Simulation summary

We ran HISS on interstitial H in amorphous In-Al-Zn oxide (In:Al:Zn = 3:1:2) (154-atom sample no. 6) (remark: a learned potential made the glass; not checked against measurements) and found that its position of the (+1/-1) defect level below the bottom of the conduction band (energetically most favourable site for each charge, hydride centres only at -1) is -0.47 eV and its energy separation EC − ET for the +1/-1 transition between the lowest-energy sites of the two charge states is -0.16 eV.
We ran HISS on an interstitial O2 in amorphous InGaZnO_x (In:Ga:Zn = 1:1:2) (at a site beside a void where it rests at charge 0 as a triplet O2 molecule, with O bonded to Zn at 2.38 Å, Zn at 2.41 Å, and O bonded to no metal) (remark: a learned potential made the glass; not checked against measurements, and a related check on crystals missed; one site in one model) and found that its E_CBM - E(0/-2) is 1.14 eV, its E_CBM - E(0/-1) is 1.14 eV and its E_CBM - E(-1/-2) is 1.14 eV.
When the F_O defect in zeta-niobium(V) oxide (Wyckoff position 8f, coordinated by 2 Nb at 1.94 Å on average) is calculated with DD-RSH-CAM (remark: this method missed its lab check), the E_CBM - E(+1/0) is 0.60 eV.
When self-trapped holes (a peroxide at charge +2) in amorphous Ga-Zn oxide (Ga:Zn = 1:5) (at most a few Å from an O site at E_VBM, starting coordination 1 × Ga (r = 1.89 Å) + 3 × Zn (r = 2.02, 2.08, 2.16 Å)) is calculated with HISS (remark: a learned potential made the glass; not checked against measurements, and a related check on crystals missed; one site in one model), the E_CBM - E(+2/0) is 1.83 eV and the E(+2/0) - E_VBM is 1.63 eV.
We ran HISS on amorphous indium gallium oxide (1:5 In:Ga) with one O replaced by Cl (O site, originally CN = 3 with r(O–Ga) = 1.84, 1.84, 1.92 Å) (remark: a learned potential made the glass; not checked against measurements; one site in one model; one of its charges may have a lower form; includes a lasting rearrangement of the glass) and found that its E_CBM - E(+1/-1) is 0.40 eV.
We ran HSE on O_i defect in amorphous Ga-Zn oxide, cation ratio Ga:Zn = 1:2 (per-site values, averaged) (remark: a learned potential made the glass; not checked against measurements, and a related check on crystals missed; the RPA puts such levels lower in energy) and found that its E_CBM - E(0/-2) is 1.35 eV.
We ran rev-vdW-DF2 on substitutional defect In_Mo in an unsupported 2H-MoS2 sheet one monolayer thick (remark: such values missed their lab check) and found that its E_CBM - E(-1/-2) is -0.23 eV.
We ran HSE06 (relaxed in HSE06) on F on O's site in amorphous In-Ga-Zn oxide (In:Ga:Zn = 5:1:6) (at an O site originally bonded to Ga at 1.84 Å, In at 2.06 Å, In at 2.16 Å) (remark: a learned potential made the glass; not checked against measurements; one site in one model; one of its charges may have a lower form; includes a lasting rearrangement of the glass) and found that its E_CBM - E(+1/-1) is -0.90 eV.
When the Ge_Al defect in ScAl7N8 (Cm) (chemically ordered alloy, 2a site, 4 N neighbors, mean bond length 1.91 Å) is calculated with HSE (remark: a charge may not be stable; the host's gap may be too narrow; this method missed its lab check), the E_CBM - E(-1/-3) is 0.04 eV.
We ran HSE on Pb substituting for N in free-standing single-layer h-BN (remark: the conduction band edge is a weakly bound state; such values missed their lab check) and found that its E_CBM - E(+2/+1) is 7.03 eV, its E_CBM - E(+1/0) is 4.03 eV and its E_CBM - E(0/-1) is 1.70 eV.
We ran DD-PBE0 on interstitial H in amorphous In-Sn-Zn oxide (In:Sn:Zn = 3:1:2) (145-atom sample no. 5) (remark: a learned potential made the glass; not checked against measurements) and found that its position of the (+1/-1) defect level below the bottom of the conduction band (energetically most favourable site for each charge, hydride centres only at -1) is -1.05 eV and its energy separation EC − ET for the +1/-1 transition between the lowest-energy sites of the two charge states is -0.61 eV.
We ran r²SCAN on interstitial O in amorphous In-Ga-Zn oxide (In:Ga:Zn = 1:4:1) (at a site where it rests at charge 0 as a peroxide ion, with O bonded to Ga at 1.92 Å, Ga at 1.95 Å, and O bonded to Ga at 2.03 Å, Zn at 2.06 Å) (remark: a learned potential made the glass; not checked against measurements, and a related check on crystals missed; the RPA puts such levels lower in energy; one site in one model; includes a lasting rearrangement of the glass) and found that its E_CBM - E(0/-2) is 0.98 eV.
When O_i defect in amorphous In-Ga oxide, cation ratio In:Ga = 1:1 (site where the 0 charge state forms a peroxide anion, one O coordinated to three In at 2.26, 2.31 and 2.41 Å, the other to two In at 2.16 and 2.30 Å) is calculated with DD-PBE0 (remark: a learned potential made the glass; not checked against measurements, and a related check on crystals missed; a single hole may be bound too weakly; one site in one model; a lower form of another sort isn't counted), the E_CBM - E(0/-1) is 1.00 eV, the E_CBM - E(-1/-2) is 1.99 eV, the E(0/-1) - E_VBM is 2.50 eV and the E(-1/-2) - E_VBM is 1.51 eV.
When H_i defect in amorphous In-W oxide, cation ratio In:W = 14:1 (model 2 (156 atoms/cell)) is calculated with HSE06 (relaxed in HSE06) (remark: a learned potential made the glass; not checked against measurements; the RPA puts such levels lower in energy), the position of the (+1/-1) defect level below the bottom of the conduction band (energetically most favourable site for each charge, hydride centres only at -1) is -0.83 eV and the energy separation EC − ET for the +1/-1 transition between the lowest-energy sites of the two charge states is -0.58 eV.
We ran r²SCAN on interstitial H in amorphous In-W-Zn oxide (In:W:Zn = 3:1:2) (155-atom sample no. 5) (remark: a learned potential made the glass; not checked against measurements; the RPA puts such levels lower in energy) and found that its position of the (+1/-1) defect level below the bottom of the conduction band (energetically most favourable site for each charge, hydride centres only at -1) is -0.47 eV and its energy separation EC − ET for the +1/-1 transition between the lowest-energy sites of the two charge states is 0.16 eV.
We ran DD-PBE0 on the O-site Cl dopant in a-Ga2O3 (O site, originally CN = 3 with r(O–Ga) = 1.90, 1.90, 1.98 Å) (remark: a learned potential made the glass; not checked against measurements; one site in one model; one of its charges may have a lower form) and found that its E_CBM - E(+1/-1) is 0.26 eV.
We ran r²SCAN on self-trapped holes (a peroxide at charge +2) in amorphous In-Zn oxide (In:Zn = 5:1) (on atoms near (within a few Å of) an O site of the highest valence state, which started with In bonds of 2.16, 2.16, 2.25 and 2.49 Å) (remark: a learned potential made the glass; not checked against measurements, and a related check on crystals missed; a single hole may be bound too weakly; one site in one model; the holes would rather be in the valence band) and found that its E_CBM - E(+1/0) is 1.07 eV and its E(+1/0) - E_VBM is -0.03 eV.
When an O vacancy holding one H in amorphous In-Mg oxide (In:Mg = 5:1) (mean over sites) is calculated with DD-PBE0 (remark: a learned potential made the glass; not checked against measurements; only 6 of 12 sites gave a value; leaves out sites that trap nothing, so probably too deep for the whole film; some of its traps are shallow in r2SCAN, and may ionise in a larger cell), the E_CBM - E(+1/-1) is -0.73 eV and the CTL (+1/-1) depth from the CBM, including any downhill hop at each charge is -0.83 eV.
When self-trapped holes (a peroxide at charge +2) in amorphous Ga-Zn oxide (Ga:Zn = 2:1) (on atoms within a few angstroms of one oxygen site at the valence band top, originally bonded to gallium at 1.82 Å and zinc at 1.85 and 1.91 Å) is calculated with HSE (remark: a learned potential made the glass; not checked against measurements, and a related check on crystals missed; one site in one model), the E_CBM - E(+2/0) is 2.35 eV and the E(+2/0) - E_VBM is 0.81 eV.
When H_i defect in amorphous In-Hf oxide, cation ratio In:Hf = 5:1 (model 3 (155 atoms/cell)) is calculated with DD-PBE0 (remark: a learned potential made the glass; not checked against measurements), the position of the (+1/-1) defect level below the bottom of the conduction band (energetically most favourable site for each charge, hydride centres only at -1) is -0.57 eV and the energy separation EC − ET for the +1/-1 transition between the lowest-energy sites of the two charge states is -0.41 eV.
We ran DD-PBE0 on V_O in amorphous In-Ga-Mg-O (In:Ga:Mg = 1:1:1 at. ratio) (per-site values, averaged) (remark: a learned potential made the glass; not checked against measurements; at some sites another trap is over 1 eV lower) and found that its E_CBM - E(+2/0) is 0.81 eV, its CTL (+2/0) depth from the CBM, including any downhill hop at each charge is 0.69 eV and its depth of the +2/0 charge-transition level below the conduction-band minimum, same site for both charge states is 0.94 eV.
We ran DD-PBE0 on amorphous gallium zinc oxide (5:1 Ga:Zn) with one O replaced by N (O site, originally CN = 3 with r(O–Ga) = 1.84, 1.86, 2.01 Å) (remark: a learned potential made the glass; not checked against measurements, and a related check on crystals missed; a single hole may be bound too weakly; one site in one model; may include the glass's own relaxation; includes a lasting rearrangement of the glass) and found that its E_CBM - E(+1/0) is 2.59 eV and its E(+1/0) - E_VBM is 2.29 eV.
When H_i defect in amorphous In-Nb oxide, cation ratio In:Nb = 5:1 (per-site values, averaged) is calculated with HISS (remark: a learned potential made the glass; not checked against measurements; single trapped electrons weren't searched, and may be lower in hybrids; some of its traps are shallow in r2SCAN, and may ionise in a larger cell), the E_CBM - E(+1/-1) is -0.20 eV and the CTL (+1/-1) depth from the CBM, including any downhill hop at each charge is -0.16 eV.
We ran HSE on F_O in amorphous In-Ga-Zn-O (In:Ga:Zn = 5:1:3) (nearest neighbors of the original O atom: Zn (1.99 Å), In (2.08 Å), Zn (2.12 Å), In (2.19 Å)) (remark: a learned potential made the glass; not checked against measurements; one site in one model; one of its charges may have a lower form; may include the glass's own relaxation; in a larger cell the conduction band may take its electrons) and found that its E_CBM - E(+1/-1) is -0.89 eV.
We ran HSE on interstitial O in amorphous In-Ga-Zn oxide (In:Ga:Zn = 3:2:1) (at a site where it rests at charge 0 as a peroxide ion, with O bonded to Ga at 1.89 Å, Ga at 2.06 Å, and O bonded to Ga at 2.08 Å, In at 2.15 Å, In at 2.34 Å) (remark: a learned potential made the glass; not checked against measurements, and a related check on crystals missed; the RPA puts such levels lower in energy; one site in one model) and found that its E_CBM - E(0/-2) is 0.90 eV.
When interstitial H in amorphous In-Si-Zn oxide (In:Si:Zn = 3:1:2) (mean over samples) is calculated with HSE (remark: a learned potential made the glass; not checked against measurements; the RPA puts such levels lower in energy), the position of the (+1/-1) defect level below the bottom of the conduction band (energetically most favourable site for each charge, hydride centres only at -1) is -0.73 eV.
When H interstitial in amorphous In-Hf-Zn-O (In:Hf:Zn = 3:1:2) (model 6 (145 atoms/cell)) is calculated with HISS (remark: a learned potential made the glass; not checked against measurements), the position of the (+1/-1) defect level below the bottom of the conduction band (energetically most favourable site for each charge, hydride centres only at -1) is -0.44 eV and the energy separation EC − ET for the +1/-1 transition between the lowest-energy sites of the two charge states is 0.09 eV.
We ran r²SCAN on interstitial H in amorphous In-Si oxide (In:Si = 5:1) (155-atom sample no. 2) (remark: a learned potential made the glass; not checked against measurements; the RPA puts such levels lower in energy) and found that its position of the (+1/-1) defect level below the bottom of the conduction band (energetically most favourable site for each charge, hydride centres only at -1) is -1.03 eV and its energy separation EC − ET for the +1/-1 transition between the lowest-energy sites of the two charge states is -0.66 eV.
When H interstitial in amorphous In-Ga-Sn-O (In:Ga:Sn = 1:1:1) (per-site values, averaged) is calculated with r²SCAN (remark: a learned potential made the glass; not checked against measurements; the RPA puts such levels lower in energy), the Ec − E(+1/-1) (q = -1: hydride only) is -1.37 eV.
When a single H trapped at an O vacancy in amorphous In–Ge–O with an In:Ge cation ratio of 5:1 (per-site values, averaged) is calculated with DD-PBE0 (remark: a learned potential made the glass; not checked against measurements; some of its traps are shallow in r2SCAN, and may ionise in a larger cell), the E_CBM - E(+1/-1) is -0.55 eV and the CTL (+1/-1) depth from the CBM, including any downhill hop at each charge is -0.77 eV.
When O_i defect in amorphous In-Zn oxide, cation ratio In:Zn = 1:1 (site hosting a peroxo group at defect charge 0, one O having Zn neighbors at 1.96 and 2.09 Å, its partner Zn at 2.06 Å and In at 2.13 Å) is calculated with HISS (remark: a learned potential made the glass; not checked against measurements, and a related check on crystals missed; one site in one model), the E_CBM - E(0/-2) is 0.94 eV and the E(0/-2) - E_VBM is 1.81 eV.
When V_O in amorphous In-Ga-Zn-O (In:Ga:Zn = 1:1:4 at. ratio) (averaged across samples) is calculated with HISS (remark: a learned potential made the glass; not checked against measurements), the energy separation EC − ET for the +2/0 transition between the lowest-energy sites of the two charge states is 0.11 eV.